Computed values

tetragonal YNbSi(100) surface in I4/mmm, No. 139, 7.9 Å thick film by BEEF-vdW (remark: doubtful: it includes the strain energy of another functional's geometry) -> surface energy 1.86 J/m2
δ-Pd2Al3 by GGA-PBEsol -> density of states within about 0.4 eV of the Fermi level 0.247 states/eV per atom
monoclinic MgZn2O3(010) surface in Cc, No. 9, 14.5 Å thick film by r²SCAN -> ionization energy 5.73 eV
monoclinic Ni3Cu7(010) surface in C2/m, No. 12, 3.5 Å thick film by r²SCAN -> mean distance to the nearest neighbour 2.407 Å, distance between the film's outermost nuclei 1.881 Å, shortest distance between two atoms 2.351 Å